First-principles data

r2SCAN meta-GGA gives SrGeVO4 [#62] a net magnetization of 0.00 Bohr magnetons per atom. GGA-PBEsol predicts that Mn2Sr3Ba3N6 [#174] has a net magnetization of 0.15 Bohr magnetons per atom. GGA-PBE predicts that V3As2Se3 [#189] has a net magnetization of 0.43 Bohr magnetons per atom. r2SCAN meta-GGA predicts that ordered FeGa0.6Al0.4 [#12] has a net magnetization of 1.20 Bohr magnetons per atom. GGA-PBEsol gives CuPt2Fe [#47] (-1% uniaxial strain along [010]) a net magnetization of 0.00 Bohr magnetons per atom. GGA-PBE predicts that VCo2Pb [Fm-3m] has a net magnetization of 0.75 Bohr magnetons per atom. SCAN gives Ga2Er [#191] (+1% biaxial strain in the (10-10) plane) a net magnetization of 0.97 Bohr magnetons per atom. PW91 predicts that CoPtFe2 [#47] has a net magnetization of 1.87 Bohr magnetons per atom. WC gives Sn2Ag3Co3 [#160] (spins alternating (10-10) planes) a net magnetization of 0.00 Bohr magnetons per atom. GGA-PBEsol gives HFeSe2 [#58] (+3% biaxial strain in the (100) plane) a net magnetization of 0.22 Bohr magnetons per atom. GGA-PBE gives CuNi4Co3 [#99] (+2% uniaxial strain along [100]) a net magnetization of 0.92 Bohr magnetons per atom. GGA-PBE gives AlAuMn6C2 [#123] a net magnetization of 1.06 Bohr magnetons per atom. GGA-PBEsol predicts that CaCu5-type Ni5Th (+1.5% biaxial strain in the (0001) plane) has a net magnetization of 0.17 Bohr magnetons per atom. DFT-LDA gives NiAs-type chromium(II) telluride (spins alternating (10-10) planes) a net magnetization of 0.00 Bohr magnetons per atom. In experiments on CrTe (hexagonal pyrrhotite structure, P63/mmc), the saturation moment per atom is 1.2 μB (0 K). r2SCAN meta-GGA gives YMn2Sb2 [P-3m1] a net magnetization of 0.00 Bohr magnetons per atom. TPSS predicts that gadolinium oxide bromide [#129] (-2% biaxial strain in the (001) plane) has a net magnetization of 2.33 Bohr magnetons per atom.